Computed values

## AgMo6Pt in No. 200
WC results
density of states N(E) averaged over approximately EF ± 0.2 eV: 0.795 states/eV per atom

## Pt2SnZn in No. 216
rev-vdW-DF2 results
density of states N(E) averaged over approximately EF ± 0.2 eV: 0.500 states/eV per atom
average Fermi velocity: 6.717 10⁵ m/s

## GdZnTl in P63/mmc, +0.8% biaxial strain in the (0001) plane
PBE+U results
remark: doubtful
density of states N(E) averaged over approximately EF ± 0.2 eV: 0.452 states/eV per atom
spin polarization near the Fermi level: -11.59 %

## MnSi2V in No. 4, -1.2% uniaxial strain parallel to [010]
PBEsol results
density of states N(E) averaged over approximately EF ± 0.2 eV: 0.800 states/eV per atom
spin polarization near the Fermi level: 3.63 %
maximum local spin moment: 0.698 Bohr magnetons
total energy per atom referenced to zero strain: 1.867 meV per atom
uniaxial normal stress (compression negative): -3.965 GPa

## Cu4Ni in No. 166
AM05 results
density of states N(E) averaged over approximately EF ± 0.2 eV: 0.469 states/eV per atom

## AuCuPdSn in No. 216, under an applied pressure of 5 GPa
r²SCAN results
density of states N(E) averaged over approximately EF ± 0.2 eV: 0.306 states/eV per atom
average Fermi velocity: 10.91 10⁵ m/s

## NiSi2 (nickel disilicide) in No. 225, (001) biaxial strain, ε∥ = +3%, ε⊥ = 0
PBE results
density of states N(E) averaged over approximately EF ± 0.2 eV: 0.321 states/eV per atom
average Fermi velocity: 7.029 10⁵ m/s
total energy per atom referenced to zero strain: 20.91 meV per atom
average in-plane normal stress (+ tensile, − compressive): 7.689 GPa

## CNb2P in No. 156
PBE results
density of states N(E) averaged over approximately EF ± 0.2 eV: 0.625 states/eV per atom
average Fermi velocity: 3.681 10⁵ m/s
direction-averaged Drude plasma frequency: 4.059 eV
intraband plasma energy for polarisation parallel to the basal plane: 2.975 eV
ħω_p,c: 5.632 eV
mean ρ0 × λ over crystal directions: 12.37 10⁻¹⁶ Ω m²

## Co3Mo3Nb2 in No. 38
PBEsol results
density of states N(E) averaged over approximately EF ± 0.2 eV: 1.283 states/eV per atom

## Cu2O4SnZn in No. 99, under an applied pressure of 4.5 GPa
PBE+D3(BJ)+U results
density of states N(E) averaged over approximately EF ± 0.2 eV: 0.267 states/eV per atom

## Al4Sr in No. 139, -1.5% equibiaxial strain in (110)
r2SCAN+D4 results
density of states N(E) averaged over approximately EF ± 0.2 eV: 0.232 states/eV per atom

## MoSi2-type Hf2Cu in I4/mmm, +2.4% uniaxial strain along [001]
r²SCAN results
density of states N(E) averaged over approximately EF ± 0.2 eV: 0.449 states/eV per atom
average Fermi velocity: 4.129 10⁵ m/s
total energy per atom referenced to zero strain: 3.768 meV per atom
uniaxial normal stress (compression negative): 2.608 GPa

## Al6MoTi in No. 12
optB88-vdW results
density of states N(E) averaged over approximately EF ± 0.2 eV: 0.234 states/eV per atom

## C2CrTi in No. 166, (0001) biaxial strain, ε∥ = +1.5%, ε⊥ = 0
PBEsol results
density of states N(E) averaged over approximately EF ± 0.2 eV: 0.538 states/eV per atom
average Fermi velocity: 2.683 10⁵ m/s
average in-plane normal stress (+ tensile, − compressive): 10.44 GPa

## As2CCa3Hf in No. 187
PBE results
remark: doubtful
density of states N(E) averaged over approximately EF ± 0.2 eV: 0.353 states/eV per atom

## FeSe (ferrous selenide) in No. 129, +3% [110] uniaxial strain, lateral dimensions fixed
r²SCAN results
remark: doubtful
density of states N(E) averaged over approximately EF ± 0.2 eV: 0.681 states/eV per atom
average Fermi velocity: 2.554 10⁵ m/s